Calculated properties

| Crystal | Theory | Remark | Schottky barrier Φn [eV] | Schottky barrier Φp [eV] | expt. |
|---|---|---|---|---|---|
| NiSi/Si(110) contact | r2SCAN with HSE06 band edges | this method failed its lab check | 0.50 | 0.62 | NiSi on Si: Schottky barrier for electrons = 0.65 eV, Schottky barrier for holes = 0.4 eV (optical barrier height, p-type Si, photoresponse) |